Crystal; Space group; Case; Theory; Remark; Result
polar orthorhombic (Pca2_1) Hf0.5Zr0.5O2, Gd on 6.25% of cation sites, Ge on 3.12% of cation sites, compensating O vacancies on 1.56% of O sites; -; no applied stress, one SQS realization with cell contents Zr15Hf14Gd2GeO63; r2SCAN+rVV10; -; "density 8.054 g cm⁻³; effective polar phonon frequency 289 cm^-1"
amorphous W30Si45N25; -; melt-quenched; PBEsol; "not fully relaxed; a learned potential made the glass"; density 8.84 g cm⁻³
W48N12O40 with an amorphous structure; -; generated by melt quenching; PBEsol; a learned potential made the glass; density 12.2 g cm⁻³
MoSi2 (moly disilicide); No. 139; randomly distributed Mo_Si substitutional defects, 12.2 per 100 lattice sites, i.e. 18% of the Si sublattice, ferromagnetic initialization; PBEsol; "a cell changed shape, which a film might not allow; relaxed without spin"; "density 7.08 g cm⁻³; relative volume difference from the pristine crystal with the same number of sites (uncertain by 0.5 percentage points or more) 4.2 %"